When gaseous GaCl2(OtBu) (name: (tert-butoxo)dichlorogallium) is calculated with binary-encounter-Bethe (BEB) theory on G0W0 levels//ωB97X-D3(BJ) (remark: not checked against measurements), the electron energy at the peak of the ionization cross section is 76 eV.

We ran HSE06-D3(BJ)//r2SCAN+rVV10 on the ligand transfer F* + BCl3 → Cl* + BFCl2, which hands Cl to a top Sn atom (originally bonded to 6 F; already with 2 Cl in place of as many F) on (001) SnF4 (surface area of 1.65 nm² per cell) (remark: not checked against measurements; the product has a lower form) and found that its reaction energy (from the separated reactants to the separated products) is 0.14 eV.

We ran r2SCAN+rVV10 on a surface O atom (bonded to 2 Si, and to Al of the adsorbate; 0.1 Å above the adsorbate-free surface's top heavy atom) beside intact adsorbed AlCl3 on α-cristobalite SiO2(101) with 4.9 Si-H per nm² (coverage 0.61 per nm²) and found that its shortest bond length O-Si is 1.70 Å, its longest bond length O-Si is 1.71 Å and its bond length O-Al (to the adsorbate) is 1.98 Å.

We ran r2SCAN meta-GGA on an O atom (bonded to 1 In and 2 Ga; 2.75 Å from the defect) at an O vacancy (charge 0; the missing O was bonded to 1 In and 2 Ga; nearest metals In at 1.5 Å, Ga at 1.9 Å, In at 3.2 Å, Ga at 3.2 Å and Ga at 3.4 Å) in amorphous indium-gallium oxide (2:1 In:Ga) (remark: such values missed their lab check; a learned potential made the glass; includes a lasting rearrangement of the glass; the sign means little, as η is near 1) and found that its quadrupole coupling C_Q of ¹⁷O is -4.41 MHz and its field-gradient asymmetry η is 0.95.

When CH3C(ads) on RuAl(110), mixed Al–Ru termination (in-plane cell area 1.01 nm²) is calculated with RPBE//rev-vdW-DF2 (remark: not checked against measurements; a forced packing, past saturation; lies above a mixture of thinner and denser layers in rev-vdW-DF2), the mean formation energy per adsorbate (10.9 per nm², against CH4(g) and H2(g)) is 3.14 eV.

We ran PBEsol ΔSCF on r2SCAN+rVV10 geometries on an F atom (in C4F5; bonded to C, and to Hf of the surface) of reacted hexafluorobutadiene (split into C4F5 (on Hf and O) and F (on Hf)) on pristine monoclinic HfO2(-111) (coverage = 0.76/nm2) (remark: not checked against measurements; other products may be lower) and found that its core-level F 1s binding-energy shift (relative to F bonded to C in gaseous C4F6, F-C 1.35 Å) is -0.80 eV.

We ran r2SCAN+rVV10 on NH2 adsorbed on bare tetragonal W2N(001), of the β-Mo2N type (coverage 0.68 per nm², intact) (remark: the surface is metastable, as it has a lower form) and found that its net Bader charge on the adsorbate is -0.53 e, its work function change on adsorption is -0.17 eV and its magnitude of the adsorbate's Hirshfeld spin moment is 0.00 μB.

When the etch step *Ga + *SbH2 + HF(g) → *Ga-F + SbH3(g) (HF turning SbH2 into SbH3; once the site has reacted with 2 HF) on bare GaSb(110) (1.58 nm² cell) is calculated with r2SCAN+rVV10 (remark: the reference surface relaxed to a lower form), the zero-point correction to the activation barrier (from the adsorbed state) is -0.15 eV, the zero-point correction to the transition-state energy (relative to the separated reactants) is -0.06 eV, the zero-point correction to the adsorption energy before reaction is 0.09 eV and the zero-point correction to the reaction energy (from the separated reactants to the separated products) is -0.05 eV.

We ran r2SCAN+rVV10//rev-vdW-DF2 on splitting of Mo(PF3)6* into Mo(PF3)5* and PF3* on the (110) face of molybdenum with preadsorbed hydrogen at 4.6 × 10¹⁴ cm⁻² (in-plane cell area 1.75 nm²) (remark: the same calculation in rev-vdW-DF2 missed its lab check on clean surfaces' barriers; a ligand is bound by another atom than usual; only an estimate, as no saddle converged) and found that its activation barrier from the adsorbed reactant is 0.20 eV.

When the gas-phase protolysis TiCl4 + CH3CH2OH → Ti(CH3CH2O)Cl3 + HCl is calculated with ωB97X-D3(BJ), the activation entropy at 298 K and 1 bar (from separated reactants, singlet path) is -157.6 J/(mol K) and the zero-point contribution to the activation enthalpy (from separated reactants, singlet path) is -10.0 kJ/mol.

When the band of the O-H stretch of OH bonded to two Al (the higher in wavenumber of 2 such; 2 modes per cell) at the reacting site before the step O-H* + RuCp2 → O-Ru(C5H5)* + CpH on surface-hydroxylated α-Al2O3(0001) with bridge-bonded OH at an areal density of 15.3 nm⁻² (in-plane cell area of 1.4 nm²) is calculated with DFT (PBEsol), the mean length of the stretching bonds is 0.968 Å.

When an In atom (bonded to 5 O; 3.47 Å from the defect) at an O vacancy holding one H (charge +1; as H on metal; the missing O was bonded to 3 In; nearest metals In at 2.0 Å, In at 2.3 Å, In at 3.4 Å, In at 3.6 Å and In at 3.8 Å) in amorphous indium-zinc oxide (2:1 In:Zn) is calculated with HSE06 on r2SCAN geometries (remark: such values missed their lab check, which had only other elements; a learned potential made the glass), the quadrupole coupling C_Q of ¹¹⁵In is -216 MHz.